TiCuAl4 (I4/mmm) was studied in HSE12s, where its D(E) averaged from about 0.4 eV below to about 0.4 eV above E_F equals 0.562 states/eV per atom.